DFT results

crystal, system, theory, remark, result
amorphous In-Ga oxide (In:Ga = 3:1), "O atom (bonded to 4 In at 2.17 to 2.31 Å), defect-free, quenched sample 2", LAK on r2SCAN geometries, "such values missed their lab check; a learned potential made the glass; the sign means little, as η is near 1", ¹⁷O quadrupole coupling constant (C_Q) 2.38 MHz
"amorphous mixed oxide of indium, gallium and zinc in the atomic proportions 5:1:3", "O atom (bonded to 2 In and 2 Zn; 2.88 Å from the defect) at an O vacancy holding one H (charge -1; as H on metal; the missing O was bonded to 1 Ga and 2 Zn; nearest metals In at 1.6 Å, In at 1.8 Å, Zn at 1.9 Å, Zn at 3.5 Å and In at 3.6 Å)", HSE06 on r2SCAN geometries, "such values missed their lab check; a learned potential made the glass; it may ionize in a larger cell; metals trap two of the electrons, and in HSE06 such forms are almost never as stable as charge +1", ¹⁷O quadrupole coupling constant (C_Q) 1.97 MHz
amorphous form of Ga2O3, "O atom (bonded to 3 Ga; to 4 Ga without the defect; 3.96 Å from the defect) at an O vacancy holding one H (charge -1; as H on metal; the missing O was bonded to 3 Ga; nearest metals Ga at 1.1 Å, Ga at 1.6 Å, Ga at 2.5 Å, Ga at 3.1 Å and Ga at 3.4 Å)", DFT (r2SCAN), "such values missed their lab check; a learned potential made the glass; metals trap two of the electrons, and in HSE06 such forms are almost never as stable as charge +1", ¹⁷O quadrupole coupling constant (C_Q) 3.41 MHz; electric field gradient asymmetry parameter 0.88
"amorphous mixed oxide of indium, gallium and zinc in the atomic proportions 1:3:6", "O atom (neighbours Ga at 1.84 Å (which has 3 O), Ga at 1.87 Å (4 O), Zn at 1.97 Å (5 O); 2.88 Å from the defect) at an O vacancy holding two H (charge 0; as two H on metals; the missing O was bonded to 1 In, 1 Ga and 1 Zn; nearest metals Ga at 2.2 Å, Zn at 2.2 Å, In at 2.3 Å, Zn at 3.3 Å and Zn at 3.5 Å)", HSE06 on r2SCAN geometries, such values missed their lab check; a learned potential made the glass, ¹⁷O quadrupole coupling constant (C_Q) 4.63 MHz; electric field gradient asymmetry parameter 0.60
a-GaZnO (Ga:Zn = 1:1), "O atom (bonded to 1 Ga and 2 Zn at 1.83 to 1.95 Å), defect-free, quenched sample 2", HSE06 on r2SCAN geometries, such values missed their lab check; a learned potential made the glass, ¹⁷O quadrupole coupling constant (C_Q) 3.80 MHz
amorphous In-Ga-Zn oxide (In:Ga:Zn = 1:2:1), "O atom (bonded to 3 Ga; 3.26 Å from the defect) at interstitial H (charge -1; as H on metal; nearest metals Zn at 1.6 Å, In at 2.2 Å, Ga at 2.2 Å, Ga at 3.3 Å and Zn at 3.6 Å)", DFT (r2SCAN), such values missed their lab check; a learned potential made the glass; usually not the lowest form at this charge; includes a lasting rearrangement of the glass, ¹⁷O quadrupole coupling constant (C_Q) 4.31 MHz; electric field gradient asymmetry parameter 0.60
"amorphous mixed oxide of indium, gallium and zinc in the atomic proportions 1:1:2", "O atom (bonded to 1 Ga and 2 Zn; 2.75 Å from the defect) at an O vacancy (charge +2; the missing O was bonded to 1 In and 3 Zn; nearest metals In at 2.1 Å, Zn at 2.3 Å, Zn at 2.5 Å, Zn at 2.8 Å and Ga at 3.4 Å)", DFT (r2SCAN), such values missed their lab check; a learned potential made the glass, ¹⁷O quadrupole coupling constant (C_Q) 4.92 MHz; electric field gradient asymmetry parameter 0.49
"amorphous mixed oxide of indium, gallium and zinc in the atomic proportions 2:2:1", "O atom (bonded to 3 In and 1 Ga; 2.78 Å from the defect) at interstitial H (charge -1; as H on metal; nearest metals In at 1.8 Å, In at 1.9 Å, Ga at 2.7 Å, Ga at 3.2 Å and In at 3.4 Å)", LAK on r2SCAN geometries, such values missed their lab check; a learned potential made the glass; usually not the lowest form at this charge, ¹⁷O quadrupole coupling constant (C_Q) 2.91 MHz
amorphous In-Ga-Zn oxide (In:Ga:Zn = 10:1:1), "O atom (bonded to 3 In at 2.06 to 2.13 Å), defect-free, quenched sample 1", HSE06 on r2SCAN geometries, such values missed their lab check; a learned potential made the glass, ¹⁷O quadrupole coupling constant (C_Q) 4.59 MHz
"amorphous mixed oxide of indium, gallium and zinc in the atomic proportions 1:3:2", "O atom (bonded to 1 Ga and 2 Zn at 1.81 to 1.92 Å), defect-free, quenched sample 7", HSE06 on r2SCAN geometries, such values missed their lab check; a learned potential made the glass, ¹⁷O quadrupole coupling constant (C_Q) 5.88 MHz
"amorphous mixed oxide of indium, gallium and zinc in the atomic proportions 3:1:2", "O atom (bonded to 3 In and 1 Zn at 1.99 to 2.24 Å), defect-free, quenched sample 3", r2SCAN with semicore states, such values missed their lab check; a learned potential made the glass, ¹⁷O quadrupole coupling constant (C_Q) 2.52 MHz
amorphous In-Ga-Zn oxide (In:Ga:Zn = 5:1:6), "O atom (bonded to 4 Zn at 1.89 to 2.14 Å), defect-free, quenched sample 1", r2SCAN with semicore states, such values missed their lab check; a learned potential made the glass, ¹⁷O quadrupole coupling constant (C_Q) -2.79 MHz